Calculated properties

- Li5AsO5 in C2/m: r2SCAN largest principal effective mass of holes 12.27 m_0, energy separation to the next band at the valence band maximum 0.04 eV, minimum interband spacing to the next-higher band over near-edge electron states 2.25 eV, smallest energy separation to the next band among states near the valence band maximum 0.00 eV, splitting between the spin-up and spin-down conduction band minima 0.00 eV, magnitude of the exchange splitting of the valence band edge 0.00 eV
- W3O6(BO3)2 in P31m: r2SCAN V/N 14.3 A^3/atom
- As₂Te₂Se in R3̄m, no. 166: rev-vdW-DF2 V/N 26.8 A^3/atom
- ordered K₂.₅Na₂.₅GaO₄ in Pmc2₁, no. 26, temperature: 300: Boltzmann equation in PET-MAD, on a structure that the potential relaxed and DFT didn't isotropic average of the lattice thermal conductivity κl at 300 K from MLP-based BTE calculations 1.00 W/m-K, largest principal value of the lattice thermal conductivity tensor at 300 K (machine learning interatomic potential, phonon BTE) 1.19 W/m-K, lowest directional lattice thermal conductivity at 300 K from the Boltzmann transport equation with a machine-learning interatomic potential 0.75 W/m-K, MLIP-based Boltzmann-transport lattice thermal conductivity anisotropy (highest/lowest direction) at 300 K 1.59, direction-averaged LTC in the isotopically pure limit at 300 K (MLP-based phonon BTE) 1.00 W/m-K, phonon ⟨Γ/ω⟩ at 300 K (MLIP, BTE) 5.0 %
- SiN in Cmc2₁, no. 36: r2SCAN V/N 12.6 A^3/atom
- SrTa₂N₂ in P3̄m1, no. 164: r2SCAN magnetic moment per atom 0.00 μB per atom
- La₂Zr₃O₉ in P3̄c1, no. 165: r2SCAN magnetic moment per atom 0.00 μB per atom
- NaZnSn in P4/nmm, no. 129: PBE D_calc 4.68 g/cm^3, energy above the lowest-energy combination of other phases 41 meV per atom, cohesion energy 1.91 eV/atom, DOS at the Fermi level 0.33 per eV per atom